Simulation summary

formula & space group & method & result \\
\hline
Zn4Pd5La2 & Fmmm & r2SCAN meta-GGA & n(La 5d) per atom summed over filled states 2.2; centroid of the occupied La 5d PDOS (E_F = 0) -2.75 eV; n(La 4f) per atom summed over filled states 0.2; centroid of the occupied La 4f PDOS (E_F = 0) -2.05 eV; n(Pd 4d) per atom summed over filled states 9.4; centroid of the occupied Pd 4d PDOS (E_F = 0) -3.25 eV \\
Co6MgAs4 & P-6m2 & r2SCAN meta-GGA & n(Co 3d) per atom summed over filled states 8.0; centroid of the occupied Co 3d PDOS (E_F = 0) -1.95 eV; n(As 4s) per atom summed over filled states 1.6; centroid of the occupied As 4s PDOS (E_F = 0) -12.44 eV; n(As 4p) per atom summed over filled states 3.9; centroid of the occupied As 4p PDOS (E_F = 0) -4.95 eV \\
MgSr2TeO6 & C2/m & GW (G0W0 from r2SCAN) & calculated minimum direct band gap 5.60 eV; renormalisation factor Z at the valence-band maximum 0.79; renormalisation factor Z at the conduction-band minimum 0.84; calculated band gap with SOC 5.61 eV; calculated direct band gap with SOC 5.61 eV \\
C8H16HgN6S2 & C2/c & r2SCAN+rVV10 shifted to the HSE06 gap & refractive index extrapolated to infinite wavelength 1.73; optical permittivity ε_opt 2.99; index of refraction n for 589 nm light 1.77; Δn(λ → ∞) 0.182; optical birefringence at 589 nm 0.191; V-number 28 \\
BaEu2V2O8 & R-3m & r2SCAN meta-GGA & E(VB) − E(VB−1) in the spin channel of the valence-band maximum 0.00 eV \\
ZnNi2Mg & Fm-3m & r2SCAN meta-GGA & DOS at the Fermi level 0.33 per eV per atom \\
ScPSe3S & P-1 & r2SCAN+rVV10 & single-crystal elastic constant C44 6.2 GPa; single-crystal elastic constant C55 10.2 GPa; single-crystal elastic constant C66 18.8 GPa; single-crystal elastic constant C14 1.7 GPa; single-crystal elastic constant C15 -3.9 GPa; single-crystal elastic constant C16 -17.9 GPa \\
SnAg3Sr2 & Cm & r2SCAN meta-GGA & spectral width of the hyperbolic regime 0.00 eV; absorptive part ε_2 of the interband dielectric function averaged from 800 to 2500 nm 32 \\